Task: estimate the scalar-relativistic PBE0 result for the isolated neutral Si–Zr diatomic system (lowest unrestricted SCF solution located) (remark: unlike r2SCAN's).
Answer: net number of unpaired spins (1.5 Å apart) 0.00 and net number of unpaired spins (2.2 Å apart) 2

Task: estimate the scalar-relativistic CCSD(T) result for the isolated neutral Si–Cr diatomic system (lowest unrestricted SCF solution located) (remark: unlike r2SCAN's).
Answer: net number of unpaired spins (0.8 Å apart) 2, net number of unpaired spins (1.1 Å apart) 2 and net number of unpaired spins (1.2 Å apart) 2